Q: What does r²SCAN+rVV10 give for CoCp(CO)2 adsorbed on Si0.5Ge0.5(100)-(2×1), with one Cl on each dimer atom (undissociated, 0.82 molecules/nm²) (remark: not checked against measurements; one random arrangement of the alloy)?
A: The ΔE_ads (negative means binding) is -0.47 eV.